First-principles data

Compound; Space group; Case; Theory; Remark; Result
amorphous Al₂O₃ with 7.2×10¹⁴ OH/cm²; -; "reaction [C3H7O]* + MoO2Cl2 → Cl* + [C3H7O]MoO2Cl at a full inhibitor layer of isopropanol (bound by iPrOH + OH* → C3H7O* + H2O; 3.6 per nm²), 1.11 nm² supercell"; ωB97M-V//r2SCAN+rVV10; "not checked against measurements; from a constrained structure, not a true saddle; one patch of a glass that a learned potential made; the constraint may raise the top; the slab has a lower form; the true top may be higher"; "apparent barrier (transition state vs. separated reactants) -0.13 eV; activation energy from the adsorbed state 0.54 eV"
4H-SiC; P63mc; interstitial O, 4H polytype, charge -1, spin 1/2, about Cs symmetry, nucleus: C with 4 Si at 1.82 to 1.88 Å, 1.88 Å from the atom with the most spin; r2SCAN on HSE06 geometries; "this charge is never the stable one; probably depends on the cell's size; rough, as it's sensitive to the k-mesh; in a test radical the isotropic part was over 25% off the all-electron value"; "¹³C Fermi contact term a 30.7 MHz; dipolar ¹³C hyperfine coupling constant T (A∥ = a_iso + 2T) 1.98 MHz"
free-standing slab model of the anatase (I41/amd) TiO₂ (001) surface containing 10 cation layers; -; nothing adsorbed on either face; r2SCAN on r2SCAN+rVV10 geometries; not checked against measurements; "surface energy (mean of both faces) 1.18 J m-2; abs(E_vac(top face) − E_vac(bottom face)) 0.01 eV"
oxygen-doped wurtzite Ga₀.₇₅Sc₀.₂₅N (12.5% of the anion sites) with 4.17% compensating cation vacancies; -; unstressed, one Ga₃₄Sc₁₂N₄₂O₆ SQS, uniform polarity inversion across the flat-layer hexagonal state; r2SCAN meta-GGA; "the same calculation in r2SCAN+rVV10 missed its lab check; real films switch at far lower fields"; "Ec (intrinsic, max. path slope, forward) 27.2 MV/cm; theoretical intrinsic coercivity from the steepest slope of the polarization-reversal path, backward 26.7 MV/cm"
gaseous MoO2H2; -; name: dihydridodioxomolybdenum; ωB97X-D3(BJ); -; "Mo–O interatomic distance (central atom to ligand) 1.659 angstrom; Mo–H interatomic distance (central atom to ligand) 1.716 angstrom; angle between two Mo–H bonds 119 degrees; H–Mo–O interatomic angle 107 degrees; angle between two Mo–O bonds 109 degrees"
low-density amorphous InGaZnO₄ (5.24 g/cm³); -; In atom (bonded to 5 O at 2.02 to 2.36 Å), no defects, quench #4; r2SCAN with semicore states; "such values missed their lab check, which had only other elements; a learned potential made the glass"; ¹¹⁵In C_Q 161 MHz
non-crystalline In-Zn oxide of metal composition In:Zn = 1:3; -; "O atom (bonded to 4 Zn; 3.62 Å from the defect) at interstitial H (charge +1; as a hydroxyl; nearest metals Zn at 2.4 Å, Zn at 2.5 Å, Zn at 2.5 Å, Zn at 2.5 Å and In at 2.6 Å)"; LAK on r2SCAN geometries; "such values missed their lab check; a learned potential made the glass"; oxygen-17 quadrupolar coupling C_Q 2.96 MHz
the gas-phase dissociation GaMe2(nPr)⁺ → GaMe(nPr)⁺ + CH3; -; -; ωB97M-V//ωB97X-D3(BJ); not checked against measurements; energy of dissociation at 0 K 0.92 eV
clean NiAl(110); -; C atom (bonded to 2 F, and to Ni of the surface) of intact adsorbed CF2, θ = 1.08 nm⁻²; RPBE ΔSCF on r2SCAN+rVV10 geometries; "its lab check passed, but had no case like this; at best metastable, as a reacted form is lower"; C 1s core-electron binding energy (CEBE) from EF on a scale anchored to one measured line 287.02 eV
aminated monoclinic HfO₂(001) (bridging NH₂: 3.8 nm⁻², bridging OH: 3.8 nm⁻²); -; "surface Hf atom (bonded to 6 O and N; 1.6 Å below the surface's top heavy atom; one of 4 alike)"; PBEsol ΔSCF on r2SCAN+rVV10 geometries; "its lab check passed, but had no case like this; the surface is metastable, as it has a lower form; less sure for a transition metal in a compound"; Hf 4f7/2 relative binding energy (substrate line set to zero) 0.02 eV
amorphous Si₃N₄ surface with 4.3 NH₂ nm⁻² and 4.3 NH nm⁻²; -; "tricarbonyl(trimethylenemethane)ruthenium adsorbed on a full inhibitor layer of trichloro(propyl)silane (bound by Si(nPr)Cl3 + H* → SiC3H7Cl2* + HCl; 2.6 per nm²), less one molecule per cell,, 1.16 nm² slab cell, gas phase at 10 Pa"; transition-state theory on rev-vdW-DF2//r2SCAN+rVV10; "not checked against measurements; one patch of a glass that a learned potential made; the slab has a lower form; with estimated vibrations"; log10 θeq of the intact molecule at 250 °C, neglecting reactions -10.3
cubic SrTiO₃; Pm3̄m, No. 221; Moᵢ defect; r2SCAN with HSE06 band edges; "a lower state may be missing; less sure for a partly filled d or f shell; the host's gap is unsure"; "(+4/+5) thermodynamic transition level above the valence band edge 2.24 eV; (+4/+5) thermodynamic transition level below the conduction band edge 1.09 eV; (+2/+4) thermodynamic transition level above the valence band edge 2.52 eV; (+2/+4) thermodynamic transition level below the conduction band edge 0.81 eV; (+1/+2) thermodynamic transition level above the valence band edge 2.69 eV; (+1/+2) thermodynamic transition level below the conduction band edge 0.64 eV"
the aqueous equilibrium [Ti(OH)4(H2O)2] + H4SiO4 ⇌ [Ti(H3SiO4)(OH)3(H2O)2] + H2O; -; ligand, in any protonation state: silicate; r2SCAN-D4/SMD//B3LYP-D4 with 12 explicit outer waters; not checked against measurements, and ωB97M-V/SMD's mean absolute error on binding constants is 1.8 log units; log Keq at 25 °C 2.1
Heusler Ni₂NbAl; -; r²SCAN geometry; HSE06 + Boltzmann transport with a constant mean free path; "not checked against measurements; the lattice has imaginary phonons at 295 K in one or more functionals"; "orbital MR (B ⊥ I, Bλ = 100 T nm, three-axis average) 0.71 %; orbital MR (B ⊥ I, Bλ = 1000 T nm, three-axis average) 39 %; longitudinal Lorentz-force magnetoresistance Δρ/ρ0 (three-axis mean, B × mean free path = 100 T nm) 0.29 %; longitudinal Lorentz-force magnetoresistance Δρ/ρ0 (three-axis mean, B × mean free path = 1000 T nm) 5.3 %"
zinc-blende ZnSe; -; (V_Se + Hᵢ) complex, charge +1, C2v symmetry, local vibrational mode: the highest of 3, an asymmetric Zn-H-Zn stretch; r2SCAN meta-GGA; rough, as the stretch pulls hard on its neighbours; "harmonic frequency shift on replacing the defect's hydrogen with deuterium -335.0 1/cm; H/D wavenumber ratio in the harmonic approximation on deuteration of the defect 1.411"
zinc-blende AlP; F4̄3m, No. 216; -; PBEsol (partly with r2SCAN force constants) + Boltzmann transport (3- and 4-phonon and isotope scattering); only informally compared with measurements; "lattice thermal conductivity (T = 300 K, boundary mean free path Λb = 20 nm) 12.0 W m⁻¹ K⁻¹; lattice thermal conductivity (T = 300 K, boundary mean free path Λb = 100 nm) 28.5 W m⁻¹ K⁻¹; lattice thermal conductivity (T = 300 K, boundary mean free path Λb = 1000 nm) 57.0 W m⁻¹ K⁻¹"